a (110)-oriented Zn₄AuCa₅ surface (space group #123) (10.2 Å film) was studied in r²SCAN+D3(BJ)-ATM, where its density of states within about 0.2 eV of the Fermi level equals 0.792 states/eV per atom.
AgPd₂Mg₇ (space group #156) was studied in optPBE-vdW, where its density of states within about 0.2 eV of the Fermi level equals 0.411 states/eV per atom.
Within DFT (r2SCAN), a (001) film of NbTi₂ (about 13 Å thick, with Zr for the outermost Ti) is found to have a density of states within about 0.2 eV of the Fermi level of 1.616 states/eV per atom.
Al₆Ga₂Co (space group #71) was studied in DFT (LDA), where its density of states within about 0.2 eV of the Fermi level equals 0.272 states/eV per atom.
a (111)-oriented bcc Na surface (19.3 Å film) was studied in WC (remark: doubtful), where its density of states within about 0.2 eV of the Fermi level equals 0.586 states/eV per atom.
a (110)-oriented Ru₅Nb₂Ti₃ surface (space group #10) (5.6 Å film) was studied in hybrid DFT (HSE06), where its density of states within about 0.2 eV of the Fermi level equals 0.541 states/eV per atom.
Within HISS, Pd₄SrSi₄ (space group #87) is found to have a density of states within about 0.2 eV of the Fermi level of 0.095 states/eV per atom.
a (10-11)-oriented Mn₇Nb₆ surface (space group #166) (8.2 Å film) was studied in DFT (r2SCAN) (remark: doubtful), where its density of states within about 0.2 eV of the Fermi level equals 0.930 states/eV per atom, its spin polarisation near the Fermi level equals 2.97 % and its largest spin moment on one atom equals 3.986 μB.
The (110) surface of PtAuAgZn (space group P4mm) (8.1 Å film) was studied in DFT-PBEsol (remark: doubtful), where its density of states within about 0.2 eV of the Fermi level equals 0.380 states/eV per atom.
Within DFT (r2SCAN), a (111)-oriented WCs₂Br₆ surface (space group #225) (6.1 Å film) is found to have a density of states within about 0.2 eV of the Fermi level of 1.509 states/eV per atom.
Within hybrid DFT (HSE06), the (100) surface of MgLaSn (space group P4/nmm) (18.4 Å film) is found to have a density of states within about 0.2 eV of the Fermi level of 0.615 states/eV per atom.
Within DFT-PBEsol, a (100) film of Au3SbBi2 (about 14 Å thick ({11-20} on the underlying hexagonal axes)) is found to have a density of states within about 0.2 eV of the Fermi level of 0.435 states/eV per atom.
Within DFT-PBEsol, a (110)-oriented Ga₂CuPdBa surface (space group #129) (8.7 Å film) is found to have a density of states within about 0.2 eV of the Fermi level of 0.634 states/eV per atom.
Within HISS, a (10-10)-oriented Ag₂RhMg₃ surface (space group #164) (7.8 Å film) (remark: doubtful) is found to have a density of states within about 0.2 eV of the Fermi level of 0.286 states/eV per atom.
Within DFT (r2SCAN), MgYNi2Si2 (space group P-3m1) is found to have a density of states within about 0.2 eV of the Fermi level of 0.476 states/eV per atom.
a (001)-oriented Co₂Fe surface (space group #12) (15.8 Å film) was studied in DFT (r2SCAN), where its density of states within about 0.2 eV of the Fermi level equals 0.686 states/eV per atom, its spin polarisation near the Fermi level equals -63.77 % and its largest spin moment on one atom equals 2.882 μB.
The (100) surface of BaZnInGa2 (space group Imm2) (11.3 Å film) was studied in DFT-PBEsol (remark: doubtful), where its density of states within about 0.2 eV of the Fermi level equals 0.456 states/eV per atom.
The (11-20) surface of ScHf3C2S2 (space group P3m1) (5.0 Å film) was studied in DFT (r2SCAN), where its density of states within about 0.2 eV of the Fermi level equals 0.646 states/eV per atom.
a (100)-oriented AlCo₂Ta₂ surface (space group #127) (10.2 Å film) was studied in DFT-PBEsol, where its density of states within about 0.2 eV of the Fermi level equals 0.795 states/eV per atom.
Within DFT (r2SCAN), Zn₄CoHf₅ (space group #123) is found to have a density of states within about 0.2 eV of the Fermi level of 0.443 states/eV per atom.
Within hybrid DFT (HSE06), a (110)-oriented Al₅CoMn₄ surface (space group #123) (3.9 Å film) is found to have a density of states within about 0.2 eV of the Fermi level of 0.317 states/eV per atom, a spin polarisation near the Fermi level of -20.14 % and a largest spin moment on one atom of 4.130 μB.
a (100)-oriented Pd₃Co surface (space group #139) (7.6 Å film) was studied in DFT (LDA), where its density of states within about 0.2 eV of the Fermi level equals 1.558 states/eV per atom, its spin polarisation near the Fermi level equals -64.71 % and its largest spin moment on one atom equals 2.077 μB.
Within hybrid DFT (HSE06), a (010) film of Sc₃As₂S (about 8 Å thick, with Al for the outermost Sc) is found to have a density of states within about 0.2 eV of the Fermi level of 0.142 states/eV per atom.
Within DFT (r2SCAN), a (001)-oriented Mo₆Nb₅Ti surface (space group #71) (13.5 Å film) is found to have a density of states within about 0.2 eV of the Fermi level of 0.929 states/eV per atom.
Within DFT (r2SCAN), Ga₄V₂Er (space group #139) is found to have a density of states within about 0.2 eV of the Fermi level of 0.794 states/eV per atom, a spin polarisation near the Fermi level of -43.30 % and a largest spin moment on one atom of 2.882 μB.
The (110) surface of Pt (space group I4/mmm) (7.1 Å film) was studied in hybrid DFT (HSE06), where its density of states within about 0.2 eV of the Fermi level equals 0.919 states/eV per atom.
Within hybrid DFT (HSE06), TlSr (space group #221) is found to have a density of states within about 0.2 eV of the Fermi level of 0.481 states/eV per atom and a mean Fermi velocity of 9.587 10⁵ m/s.
Within r²SCAN+SOC, CuPt₂Ti (space group #123) is found to have a density of states within about 0.2 eV of the Fermi level of 0.346 states/eV per atom and a mean Fermi velocity of 5.231 10⁵ m/s.
Within DFT-PBEsol, the (010) surface of ZrPdIn2 (space group Cmcm) (10.4 Å film) is found to have a density of states within about 0.2 eV of the Fermi level of 0.577 states/eV per atom.
Within hybrid DFT (HSE06), a (110)-oriented Al₂InNi₃ surface (space group #123) (6.2 Å film) (remark: doubtful) is found to have a density of states within about 0.2 eV of the Fermi level of 0.429 states/eV per atom.
a (010)-oriented Au₅Hf surface (space group #65) (6.0 Å film) was studied in HISS, where its density of states within about 0.2 eV of the Fermi level equals 0.641 states/eV per atom.
Within r²SCAN+SOC, a (010)-oriented InAg₂ surface (space group #62) (6.3 Å film) (remark: doubtful) is found to have a density of states within about 0.2 eV of the Fermi level of 0.347 states/eV per atom.